Q: What does DFT (PBEsol) give for ordered Sr0.25Ca0.75Ag (P3m1)?
A: The wavenumber of the lowest-lying optical phonon at the Brillouin zone centre (negative if imaginary) is 27.72 cm^-1.